DFT results

a single N-for-O substitution in amorphous-phase InGaZnO4 (where the host O had one 2.02 Å bond to Ga and three bonds to In of 2.11, 2.16 and 2.29 Å) was studied in DFT-r2SCAN (remark: a learned potential made the glass; not checked against measurements, and a related check on crystals missed; a single hole may be bound too weakly; one site in one model; includes a lasting rearrangement of the glass), where its (+/0) donor level below the conduction band equals 0.68 eV and its (+/0) donor level above the valence band equals 0.86 eV.